First-principles data

* Pb7SnS6Se2 [C2/m], -1.5% biaxial strain in the (100) plane: HSE06 longest distance from Se to its first shell of neighbours 3.056 Å, strain normal to the (100) plane 1.481 %
* NiS2O7 [P-1]: HSE06 largest spin moment on one atom 1.781 μB
* La4SnSe3 [I4/mmm]: HSE06 theoretical band gap 0.0 eV
* Pd3Au3In2 [Pmmm], -0.5% uniaxial strain along [001]: AM05 theoretical band gap 0.0 eV